{"compound": "MgCdAsO4F", "space_group": "C2/c, no. 15", "method": "r2SCAN+D3(BJ)-ATM", "direction-averaged optical dielectric constant": 3.167, "long-wavelength index of refraction (isotropic average)": 1.780}
{"compound": "NbTaC", "space_group": "Cm, no. 8", "method": "HSE", "E_f [eV atom⁻¹]": -0.7}